Simulation summary

According to ωB97X-D3(BJ), the gas-phase protolysis MoHCp(CO)3 + HI → MoCpI(CO)3 + H2 has a length of the newly formed Mo–I bond in the first product of 2.79 Å, a Mayer bond index for the Mo-I bond formed in the first product of 0.98, a Hirshfeld stockholder charge on the first product's molybdenum atom of 0.32 e, an interatomic distance for the second product's new H-H bond of 0.76 Å and a Mayer bond order between the two newly bonded H atoms of the second product of 1.00.
According to ωB97X-D3(BJ), the reactant complex of the gas-phase protolysis MoO2I2 + (CH3)3CNH2 → MoO2((CH3)3CNH)I + HI (singlet) has a r(Mo–I) of the scissile bond of 2.71 Å, a Mo-I MBO (bond broken on reaction) of 0.97, a r(H–N) of the scissile bond of 1.02 Å, a H-N MBO (bond broken on reaction) of 0.95, a d(Mo–N) for the bond formed by the reaction of 2.28 Å and a Mo-N Mayer bond order (bond formed by the reaction) of 0.45.
According to ωB97X-D3(BJ), the transition state for the protolysis reaction MoI₄ + HN(CH₃)₂ → Mo(N(CH₃)₂)I3 + HI in the gas phase (triplet path) has a breaking molybdenum–iodine bond distance of 4.28 Å, a Mayer bond order of the scissile molybdenum–iodine bond of 0.08, a breaking hydrogen–nitrogen bond distance of 1.36 Å, a Mayer bond order of the scissile hydrogen–nitrogen bond of 0.28, a forming Mo–N bond length of 1.96 Å and a forming-bond Mo-N Mayer BO of 0.86.
At the ωB97X-D3(BJ) level, the product-side complex on the gas-phase silylation pathway from MoI₄ + Si₂H₆ to Mo(SiH₃)I₃ + SiH₃I (triplet) shows a r(Mo–I) of the scissile bond of 2.98 Å, a Mo-I MBO (bond broken on reaction) of 0.35, a length of the Si-Si bond cleaved in the reaction of 6.19 Å, a Mayer bond order of the Si-Si bond cleaved in the reaction of 0.00, a d(Mo–Si) for the bond formed by the reaction of 2.48 Å and a Mo-Si Mayer bond order (bond formed by the reaction) of 0.94.
According to ωB97X-D3(BJ), the gas-phase ligand metathesis Mo(N(CH₃)₂)4 + SiH₂I₂ ⟶ Mo(N(CH₃)₂)3I + SiH₂IN(CH₃)₂ has a length of the newly formed Mo–I bond in the first product of 2.64 Å, a Mayer bond index for the Mo-I bond formed in the first product of 1.00, a Hirshfeld stockholder charge on the first product's molybdenum atom of 0.56 e, a d(Si–N) of the new bond in the second product of 1.70 Å, a Mayer bond order of the new Si-N bond in the second product of 1.20 and a Hirshfeld charge of the silicon atom in the second product of 0.32 e.